Computed values

At the rev-vdW-DF2 level, a bilayer of SnSSe (Se-Sn-S from the bottom) on GaSe midway between AbbA BcA and AbbA CaB stacking (stacking written from the bottom layer up, anion sites capitalized, lattice mismatch fully accommodated by strain) (remark: not checked against measurements; sensitive to the choice of valence shells) shows an energy relative to AbbA BcA stacking of 16.32 meV per unit cell and an interlayer spacing between the facing atomic planes of 3.269 Å. According to LDA, a parallel bilayer of CdCl2 on GaSe in AbbA AbC stacking (stacking written from the bottom layer up, anion sites capitalized, lattice mismatch fully accommodated by strain) (remark: not checked against measurements) has an energy relative to AbbA BcA stacking of 47.68 meV per unit cell, an interlayer spacing between the facing atomic planes of 3.675 Å and an electrostatic potential step (vacuum above minus below) of 9.7 mV. At the r2SCAN+rVV10 level, a bilayer of ZrSSe (S-Zr-Se from the bottom) on GaSe with its upper layer shifted 1/6 of the cell's long diagonal from AbbA AbC stacking (stacking letters from the bottom up, uppercase anions and lowercase cations, common strained lattice, AbbA BcA at a shift of 1/3) (remark: not checked against measurements) shows an energy relative to AbbA BcA stacking of 43.98 meV per unit cell, an interlayer spacing between the facing atomic planes of 3.478 Å and an electrostatic potential step (vacuum above minus below) of -173.6 mV.